Q: What does PBEsol+DMFT give for V5CuFe4 [P4/mmm, no. 123]?
A: The theoretical bandgap is 0.00 eV.

Q: What does r²SCAN+D3(BJ) give for Ta2SiSeTe [P3m1, no. 156]?
A: The average DOS within approximately ±0.2 eV of the Fermi level is 0.252 states/eV per atom, the VRH shear modulus G is 34.69 GPa, the Young's modulus E in the Hill approximation is 86.45 GPa, the c11 is 158.1 GPa, the c12 is 37.24 GPa and the c13 is 23.34 GPa.

Task: estimate the PBEsol result for Eu3SnZnTe5 [R3m] (+3% biaxial strain in the (0001) plane).
Answer: lattice parameter along the a axis 4.531 angstrom, lattice parameter c 52.75 angstrom, density 6.788 g/cm³, average nearest-neighbor distance 3.128 angstrom, distance from zinc to the closest atom in its first coordination shell 2.970 angstrom and longest center-to-vertex distance in the Zn coordination polyhedron 3.003 angstrom

Task: estimate the r2SCAN result for Pt7Si [Fm-3m, no. 225].
Answer: Poisson's ratio from the Hill-averaged bulk and shear moduli 0.406, speed of sound (longitudinal, polycrystalline) 4.156 km s⁻¹, aggregate shear-wave velocity V_S 1.654 km s⁻¹ and Debye temperature Θ_D from the average sound velocity 226.0 K

Task: estimate the PBEsol result for TaNbRu2Cu4 [Pmm2] (-1% uniaxial strain along [001]).
Answer: average DOS within approximately ±0.2 eV of the Fermi level 0.662 states/eV per atom, strain energy E_s 0.490 meV/atom and tension-positive uniaxial stress -1.262 GPa

Q: What does PBEsol give for PbZn3SSe3 [Pmm2] (+1.5% uniaxial strain along [010], other dimensions held)?
A: The CBM effective mass is 0.28 m_0.

Q: What does HSE06 give for Cs2AuRhF6 [Fm-3m, no. 225]?
A: The theoretical smallest direct gap is 2.885 eV and the median energy of optical transitions is 12.28 eV.

Task: estimate the HSE06 result for alpha-NbPt3.
Answer: average DOS within approximately ±0.2 eV of the Fermi level 0.387 states/eV per atom